First-principles data

Calculations on the reaction O-H* + HfCp2Me2 → O-Hf(C5H5)2Me* + CH4 (HfCp2Me2 = bis(cyclopentadienyl)dimethylhafnium) at a full inhibitor layer of trimethoxy(propyl)silane (bound by Si(nPr)(OMe)3 + H* → SiC5H13O2* + CH4O; 2.8 per nm²), less one molecule per cell, on amorphous SiO₂ with 4.1 OH/nm² (surface cell area 1.45 nm²) with r²SCAN+rVV10 (remark: not checked against measurements; one patch of a glass that a learned potential made; the slab has a lower form) yield an ETS relative to the separated reactants of 0.07 eV, an ETS − EIS, with the adsorbed state as initial state (IS) of 0.84 eV, a shift of the transition-state energy by the inhibitor, inhibited less uninhibited surface, each at its best site of 0.81 eV, an E(adsorbed products) − E(separated reactants) of -2.24 eV and a ΔE_rxn (separated reactants → separated products) of -1.90 eV.